First-principles data

thortveitite-type In₂Si₂O₇, yttrium at the indium position (YIn), 1 of 8 replaced
functional: DFT-HSE06
ΔE_sub: -5.6 eV

Nb₂TaMo₅W (Cm)
functional: PET-OMat-S (machine-learned potential)
formation energy: -0.1 eV/atom

TiTaAl, (101̄0)-oriented film, ca. 8 Å thick, outermost aluminum exchanged for gallium
functional: DFT-HSE06
N(E) within ~0.2 eV of E_F: 0.587 states/eV per atom

ScCuB (Cmcm), (100) surface, 3.4 Å film
functional: DFT-PBEsol
electron work function: 3.5 eV

Mo2Se3Te (P2/m), sheet, 1 layer
functional: EV93
remark: doubtful
ionization energy: 5.0 eV

SrAu₆Si (R3̄m), (101̄0) slab, 9.7-Å-thick slab
functional: MACE-MPA-0 (machine-learned potential)
specific surface energy: 0.5 J m⁻²

Rh₃Co₇ (Amm2), (110) slab, 5.8-Å-thick slab
functional: DFT-r2SCAN
specific surface energy: 2.3 J m⁻²

AlCu (P2₁/m), (010) slab, 10.0-Å-thick slab
functional: EAM (force field)
specific surface energy: 1.3 J m⁻²